First-principles data

unsupported 6-cation-layer ZrO2 (001) slab cleaved from the monoclinic P21/c phase, (2×1) surface supercell, unpassivated, 1 Ta_Zr + 1 N_O per 54 Å², dopants in the top cation layer; r²SCAN+rVV10 (remark: not checked against measurements); ECN_av(Ta) 4.6; average length of the bonds formed by tantalum 1.950 Å; average net Bader charge per Ta atom 2.80 e; ⟨CN⟩(N–cation) 4; average length of the bonds formed by nitrogen 2.180 Å; average net Bader charge per N atom -1.67 e
polar o-phase (Pca21) Hf0.5Zr0.5O2 (100) film with 6 layers of metal ions and vacuum on both sides, polar axis c, Hf and Zr in alternate planes, 1×2 cell, bare, doped with 1 Ta for Hf and 1 N for O per 51 Å² cell, dopants in the second cation layer at the face with the lower vacuum level before doping; r²SCAN+rVV10 (remark: not checked against measurements; the doped film is only metastable); ECN_av(Ta) 5.4; average length of the bonds formed by tantalum 1.995 Å; average net Bader charge per Ta atom 2.85 e; ⟨CN⟩(N–cation) 4; average length of the bonds formed by nitrogen 2.180 Å; average net Bader charge per N atom -1.62 e